* W at the [0001] Σ13 (31$\bar{4}$0) symmetric tilt grain boundary in hcp Ru, Γ = 1/0.83 atoms/nm²: DFT-r2SCAN (remark: this method missed its lab check) minimum segregation energy over all sites, relative to a substitutional site in bulk Ru (negative if bound) -0.34 eV